Computed values

Sr2InTeS5 [Cmc21] by HSE06 -> computed band gap with spin-orbit coupling 0.00 eV